DFT results

| compound | case | functional | remark | I 3d5/2 core ionization energy (relative to the vacuum level of the surface with no adsorbate, calibrated using one experimental peak) [eV] |
|---|---|---|---|---|
| clean Ge(100)-p(2×2) with buckled dimers | I atom (bonded to Hf, and to Ge of the surface; I-Hf 2.75 Å, I-surface Ge 2.90 Å) of intact adsorbed HfI4, adsorption density 0.78 nm⁻² | PBEsol ΔSCF on r2SCAN+rVV10 geometries | its lab check passed, but had no case like this | 625.24 |